Calculated properties

| Compound | Space group | System | expt. | Functional | Remark | Result |
|---|---|---|---|---|---|---|
| rhombohedral Cu₃KCs₂AsP | R3m | - | - | DFT (r2SCAN) | - | enthalpy of formation -0.34 eV atom⁻¹ |
| tetragonal Al₄PtNi | P4/mmm | 1/1 superlattice | - | DFT-PBEsol | - | electronic DOS in a window of about ±0.4 eV centered on the Fermi energy 0.418 states/eV per atom |
| monoclinic KCsCAs₂ | Cm | 1/1 superlattice | - | hybrid DFT (HSE06) | - | enthalpy of formation -0.01 eV atom⁻¹ |
| hexagonal SnGaPu | P6/mmm | 1/1 superlattice | - | vdW-DF-cx | doubtful: it includes the strain energy of another functional's geometry | enthalpy of formation -0.35 eV atom⁻¹ |
| hexagonal CdSe | P6₃/mmc | - | CdSe (α, P63mc): formation enthalpy = -136.4 kJ/mol (298.15 K, emf) | DFT (r2SCAN) | - | enthalpy of formation -0.62 eV atom⁻¹ |
| trigonal Bi₂Se₂ICl | P3m1 | 2/2 superlattice | - | optPBE-vdW | - | enthalpy of formation -0.68 eV atom⁻¹ |
| tetragonal Cd₂Au₂ScY | P4/mmm | 1/1 superlattice | - | DFT (LDA) | doubtful: it includes the strain energy of another functional's geometry | enthalpy of formation -0.56 eV atom⁻¹ |
| cubic CuBa₂As | Fm3̄m | - | - | hybrid DFT (HSE06) | - | ρ_calc 5.488 g/cc; average nearest-neighbour interatomic distance 3.437 Å; lattice parameter a 7.937 Å; mean separation ⟨d⟩ between copper and its 8 closest neighbors 3.437 Å |
| tetragonal NiCoPt₂Pd₂ | P4mm | 1/1 superlattice | - | optB88-vdW+SOC | - | magnetic moment per atom 0.64 μB per atom |
| tetragonal Rh₂La₂B₂CN | P4mm | 1/1 superlattice | - | DFT (r2SCAN) | - | enthalpy of formation -0.94 eV atom⁻¹ |
| SnPbSb2O4ICl | Cm | 2 + 2 superlattice | - | DFT (r2SCAN) | - | directionally averaged hole effective mass (harmonic mean) 1.099 mₑ |
| VPd2 | Immm | - | - | rSCAN | - | computed bandgap energy 0.00 eV |
| SrCaMg4In2O2 | P4/mmm | 1 + 1 superlattice | - | LAK | doubtful: it includes the strain energy of another functional's geometry | enthalpy of formation -1.09 eV atom⁻¹ |
| tetragonal VZn₂Se₂S₂ | P4̄ | 2/2 superlattice | - | PBEsol+SOC | - | magnetic moment per atom 0.14 μB per atom |
| monoclinic AlNiCoSi₂ | P2/c | 2/2 superlattice | - | DFT (r2SCAN) | - | ρ_calc 5.439 g/cc; average nearest-neighbour interatomic distance 2.265 Å; lattice parameter a 4.560 Å; b lattice parameter 7.886 Å; length of lattice vector c 6.818 Å; lattice angle β of the conventional cell 90.08 ° |
| AgAuIn2 | Pmc21 | 1 + 1 superlattice | - | DFT-PBEsol | - | enthalpy of formation -0.12 eV atom⁻¹ |
| hexagonal In₂Ag | P6₃/mmc | - | - | DFT (LDA) | - | electronic DOS in a window of about ±0.4 eV centered on the Fermi energy 0.357 states/eV per atom |
| TiAlRu | Pmmm | 1 + 1 superlattice | - | DFT (r2SCAN) | - | cell volume per atom 14.5 Å^3/atom |
| orthorhombic CuLiBaO₂ | Imma | 1/1 superlattice | - | hybrid DFT (HSE06) | - | cell volume per atom 16.3 Å^3/atom |
| monoclinic Al₂Pd₂Ca₂SiGe | Pm | 1/1 superlattice | - | DFT-PBEsol | - | electronic DOS in a window of about ±0.4 eV centered on the Fermi energy 0.441 states/eV per atom |
| Ta6FeRu | C2/m | 2 + 2 superlattice | - | PET-OMat-S (machine-learned potential) | - | bulk modulus K 205 GPa |
| ZrHfO4 | I41/a | - | - | DFT (r2SCAN) | - | cell volume per atom 11.1 Å^3/atom |
| tetragonal AgK₂F₅ | P4/mmm | - | - | DFT-PBEsol | - | electronic DOS in a window of about ±0.4 eV centered on the Fermi energy 0.433 states/eV per atom |
| rhombohedral Sc₂AsS | R3̄m | - | - | PET-OMat-S (machine-learned potential) | - | shear modulus (VRH average) 54.94 GPa; Young's modulus E in the Hill approximation 136.3 GPa; c11 156.9 GPa; c12 46.15 GPa; c13 60.69 GPa; c33 140.4 GPa |